Calculated properties

r²SCAN run on Al3SrB (Cmmm) finished: average volume per atom = 19.6 Å^3/atom
r²SCAN run on Zr2SbAsTe2 (Pmmn) finished: ρ_calc = 7.20 g cm⁻³, formation energy ΔE_cp relative to the most competing phases = 38 meV atom⁻¹, cohesive energy = 4.51 eV atom⁻¹, total DOS at the Fermi energy = 0.15 per eV per atom
r²SCAN run on Lu2VMnC3 (Cm) finished: bulk modulus B_0 = 141 GPa
r²SCAN run on Cu3GeO5 (P2/m) finished: ρ_calc = 6.19 g cm⁻³, formation energy ΔE_cp relative to the most competing phases = 25 meV atom⁻¹, cohesive energy = 4.40 eV atom⁻¹
r²SCAN run on wolframite-type TaScO4 finished: bulk modulus B_0 = 190 GPa
r²SCAN run on RuMn3Si (R3m) finished: net spin moment = 0.00 μB/atom
r²SCAN run on Ir2WO6 (P2/c), (10-2) surface finished: surface energy γ = 1.37 J/m^2
r²SCAN run on V3BaNS4 (P21/c) finished: ρ_calc = 3.97 g cm⁻³, formation energy ΔE_cp relative to the most competing phases = 81 meV atom⁻¹, cohesive energy = 5.10 eV atom⁻¹